* GeO4Pd (space group C2/m, #12), temp. 600 K: r2SCAN+rVV10 median mean free path of heat-carrying phonons 38 nm, median group velocity of heat-carrying phonons 4.6 km/s, median lifetime of heat-carrying phonons 7.9 ps
* gallium telluride (GaTe) (space group R3m, #160): r2SCAN+rVV10 and r2SCAN (remark: signs depend on the cell's orientation) piezoelectric constant e15 0.04 C m⁻², piezoelectric constant e22 -0.12 C m⁻², piezoelectric constant e31 0.01 C m⁻², piezoelectric constant e33 0.06 C m⁻²
* CaCl2-type Br2Ca (space group Pnnm, #58): r2SCAN+rVV10 heat of formation -2.3 eV atom⁻¹; vs measured: formation enthalpy = -682.8 kJ/mol
* MnP-type PtGe (space group Pnma): PBEsol with spin–orbit coupling ħω_max 31 meV
* BaCl2·H2O (space group Pnma, #62): DFT (r2SCAN) heat of formation -2.0 eV atom⁻¹; vs measured: formation enthalpy = -278.4 kcal/mol for BaCl2(H2O) (298 K)
* ReGaSi (space group P4/nmm), at 600 K: DFT (r2SCAN) size of cubic forces relative to harmonic forces in per cent for classical thermal motion 16, percentage share of four-phonon interactions in the scattering of heat-conducting phonons 11, percentage of κ_lat carried by phonon coherences 2
* calcium magnesium indium sulfide (CaMgIn4S8) (space group R3m, #160): r2SCAN with spin–orbit coupling (remark: The undoped crystal's own electrons and holes change the coefficient by 10 μV/K or more up to 10¹⁸ per cm³ at 900 K, and the second set's often at heavier doping and lower temperature too. Those values hang on the gap, and on giving electrons and holes the same relaxation time. r2SCAN usually makes a gap too narrow. HSE06 gives these bands a gap of 1.52 eV) Seebeck tensor component S_aa at 600 K without doping -829 μV K⁻¹, Seebeck tensor component S_aa at 900 K without doping -548 μV K⁻¹, undoped c-axis Seebeck coefficient at 600 K -828 μV K⁻¹, undoped c-axis Seebeck coefficient at 900 K -544 μV K⁻¹
* zinc iron indium oxide (Zn3FeInO6) (space group R3m, #160): hybrid DFT (HSE06) ε_∞ 4.10, refractive index (RI) 2.02, birefringence Δn 0.001, electronic zero-frequency reflectivity R(0) 0.115, optical polarizability 15.9 Å³ per formula unit
* LaAlTe2 (space group Pm), at 300 K: r2SCAN+rVV10 κ_lat 4.9 W m⁻¹ K⁻¹, isotopically pure lattice thermal conductivity 5.1 W m⁻¹ K⁻¹, polycrystalline lattice thermal conductivity (100 nm grain size) 3.5 W m⁻¹ K⁻¹, lattice component of thermal diffusivity 3.6 mm²/s, C_V 1.36 MJ/(m³ K), C_v-weighted anharmonic phonon linewidth as % of frequency 1.2
* CaMgO7P2 (space group P-1, #2): DFT (r2SCAN) electron–LO-phonon coupling constant α_e 2.72, stabilisation energy of the electron polaron 180 meV, electron effective mass including polaronic renormalisation 0.88 m₀, ⟨ħω_LO⟩ 64 meV
* PdSO4 (space group C2/c), at 600 K: DFT (r2SCAN) median mean free path of heat-carrying phonons 19 nm, median group velocity of heat-carrying phonons 2.7 km/s, median lifetime of heat-carrying phonons 6.6 ps
* gallium vanadium oxide (Ga3VO7) (space group R3m, #160), p-type carriers: HSE06 with spin–orbit coupling max. power factor/τ (T = 300 K) 16 ×10¹⁰ W/(m K² s), max. power factor/τ (T = 600 K) 29 ×10¹⁰ W/(m K² s), max. power factor/τ (T = 900 K) 33 ×10¹⁰ W/(m K² s)
* copper gallium aluminum selenide (Cu4Ga3AlSe8) (space group P1, #1): DFT (r2SCAN) (remark: signs depend on the cell's orientation) electro-optic coefficient r23 0.08 pm/V, electro-optic coefficient r51 0.07 pm/V, electro-optic coefficient r13 0.06 pm/V, electro-optic coefficient r32 0.04 pm/V, electro-optic coefficient r43 0.04 pm/V, electro-optic coefficient r11 0.04 pm/V
* AgBSe2 (space group C2/c, #15): r2SCAN with spin–orbit coupling intrinsic S at 900 K 63 μV K⁻¹
* AgCoCr4Se8 (space group F-43m), at 600 K: DFT (r2SCAN) (remark: metallic, and in good metals electrons carry most of the heat; the lattice part leaves out scattering by electrons, so may be too high) κ_lat 2.9 W m⁻¹ K⁻¹, isotopically pure lattice thermal conductivity 2.9 W m⁻¹ K⁻¹, polycrystalline lattice thermal conductivity (100 nm grain size) 1.8 W m⁻¹ K⁻¹, lattice component of thermal diffusivity 1.5 mm²/s, C_V 1.94 MJ/(m³ K), C_v-weighted anharmonic phonon linewidth as % of frequency 1.9
* VO2 (space group I4/m): r2SCAN+U and HSE06 static ε_r 32; vs measured: VO2 (monoclinic, P21/c): static permittivity = 30 (low-temperature insulating phase, approximate)
* SrAgP (space group P63/mmc): DFT (r2SCAN) specific heat capacity at constant volume c_V (T = 298 K) 0.315 kJ/(kg K)
* BeZnSn2As4 (space group I-42m), at 300 K: DFT (r2SCAN) median mean free path of heat-carrying phonons 200 nm, median group velocity of heat-carrying phonons 2.3 km/s, median lifetime of heat-carrying phonons 68 ps
* BMnO4Sr (space group Pnma, #62), temp. 600 K: r2SCAN+U κ_lat 1.9 W m⁻¹ K⁻¹, isotopically pure lattice thermal conductivity 2.0 W m⁻¹ K⁻¹, polycrystalline lattice thermal conductivity (100 nm grain size) 1.7 W m⁻¹ K⁻¹, lattice component of thermal diffusivity 0.61 mm²/s, C_V 3.07 MJ/(m³ K), C_v-weighted anharmonic phonon linewidth as % of frequency 5.7
* BaAsF (space group Cmcm): HSE06 with spin–orbit coupling Seebeck tensor component S_aa at 300 K without doping -1 μV K⁻¹, Seebeck tensor component S_aa at 600 K without doping -3 μV K⁻¹, Seebeck tensor component S_aa at 900 K without doping -5 μV K⁻¹, intrinsic S_bb(300 K) 0 μV K⁻¹, intrinsic S_bb(600 K) 4 μV K⁻¹, intrinsic S_bb(900 K) 2 μV K⁻¹
* scandium molybdenum oxide (Sc6MoO12) (space group R-3, #148), temp. 600 K: DFT (r2SCAN) a-axis κ_ph within one 100 nm crystallite 2.5 W m⁻¹ K⁻¹, κ_L ∥ b (within one 100 nm grain) 2.5 W m⁻¹ K⁻¹, lattice thermal conductivity κ_L of an individual 100 nm crystallite along the c axis 3.1 W m⁻¹ K⁻¹
* BiGaRh2S6 (space group P21/m): r2SCAN with spin–orbit coupling (remark: The undoped crystal's own electrons and holes change the coefficient by 10 μV/K or more up to 10¹⁸ per cm³ at 600 K and up to 10¹⁹ at 900 K, and the second set's often at heavier doping and lower temperature too. Those values hang on the gap, and on giving electrons and holes the same relaxation time. r2SCAN usually makes a gap too narrow. HSE06 gives these bands a gap of 1.55 eV) σ/τ (undoped, 600 K) 0.0031 ×10¹⁸ per Ω m s, σ/τ (undoped, 900 K) 0.066 ×10¹⁸ per Ω m s
* delafossite AgO2Rh (space group R-3m, #166): DFT (r2SCAN) combined compliance S11 + S12 (0 K) 4.18 1/TPa, elastic compliance S13 at 0 K -1.52 1/TPa, elastic compliance S33 at 0 K 4.14 1/TPa
* half-Heusler RuSbZr: DFT (r2SCAN) plasma energy ħω_p 4.1 eV, RMS Fermi speed 0.33 ×10⁶ m/s, electronic density of states N(E_F) for both spin directions 1.25 per eV per atom, electron-phonon coupling strength 0.85, transport electron-phonon coupling constant 0.88, phonon energy at which the cumulative transport electron-phonon coupling reaches half its total 17 meV
* β-MoGe2 (space group I4/mmm): r2SCAN with spin–orbit coupling (remark: The undoped crystal's own electrons and holes change the coefficient by 10 μV/K or more up to 10²⁰ per cm³ at 300 K, up to 10²¹ at 600 K and up to 10²¹ at 900 K, and the second set's often at heavier doping and lower temperature too. Those values, of which some even have their sign reversed, hang on the overlap, and on giving electrons and holes the same relaxation time. HSE06 gives these bands no gap) Seebeck tensor component S_aa at 300 K without doping 6 μV K⁻¹, Seebeck tensor component S_aa at 600 K without doping 13 μV K⁻¹, Seebeck tensor component S_aa at 900 K without doping 23 μV K⁻¹, undoped c-axis Seebeck coefficient at 300 K -38 μV K⁻¹, undoped c-axis Seebeck coefficient at 600 K -75 μV K⁻¹, undoped c-axis Seebeck coefficient at 900 K -97 μV K⁻¹
* barium zinc iron fluoride (BaZnFeF7) (space group P21/c, #14): r2SCAN+U (remark: without LO-TO splitting) highest optical phonon frequency at Γ 566 cm⁻¹
* hafnium zirconium selenide (HfZr2Se6) (space group P-3m1, #164): hybrid DFT (HSE06) ε_∞ 9.27, refractive index (RI) 3.04, birefringence Δn 0.882, electronic zero-frequency reflectivity R(0) 0.256, optical polarizability 40.2 Å³ per formula unit
* BiSb3Te6 (space group R-3m, #166), p-type carriers: r2SCAN with spin–orbit coupling (remark: The undoped crystal's own electrons and holes change the coefficient by 10 μV/K or more up to 10¹⁸ per cm³ at 300 K, up to 10¹⁹ at 600 K and up to 10²⁰ at 900 K, and the second set's often at heavier doping and lower temperature too. Those values hang on the gap, and on giving electrons and holes the same relaxation time. r2SCAN usually makes a gap too narrow. HSE06 gives these bands a gap of 0.14 eV) 900 K Seebeck coefficient when doped to 1e+18 carriers per cubic centimeter 44 μV K⁻¹, 900 K Seebeck coefficient when doped to 1e+19 carriers per cubic centimeter 66 μV K⁻¹, 900 K Seebeck coefficient when doped to 1e+20 carriers per cubic centimeter 169 μV K⁻¹, 900 K Seebeck coefficient when doped to 1e+21 carriers per cubic centimeter 82 μV K⁻¹
* B4BiGa3O12 (space group R32, #155): DFT (r2SCAN) static ε_r 14
* Mn2VO9 (space group P21): r2SCAN+U+rVV10 and HSE06 (remark: signs depend on the cell's orientation) piezoelectric constant d14 0.2 pC/N, piezoelectric constant d16 23.8 pC/N, piezoelectric constant d21 -1.3 pC/N, piezoelectric constant d22 9.0 pC/N, piezoelectric constant d23 1.6 pC/N, piezoelectric constant d25 0.1 pC/N
* Ag2CdSe2SiTe2 (space group Fmm2, #42), electron carriers: r2SCAN with spin–orbit coupling (remark: The undoped crystal's own electrons and holes change the coefficient by 10 μV/K or more up to 10¹⁸ per cm³ at 600 K and up to 10¹⁸ at 900 K, and the second set's often at heavier doping and lower temperature too. Those values hang on the gap, and on giving electrons and holes the same relaxation time. r2SCAN usually makes a gap too narrow. HSE06 gives these bands a gap of 0.91 eV) max. power factor/τ (T = 300 K) 2.1 ×10¹⁰ W/(m K² s), max. power factor/τ (T = 600 K) 7.9 ×10¹⁰ W/(m K² s), max. power factor/τ (T = 900 K) 17 ×10¹⁰ W/(m K² s)
* MgP4Si2Zn (space group I-4, #82): DFT (r2SCAN) largest ω_LO among the polar modes 512 cm⁻¹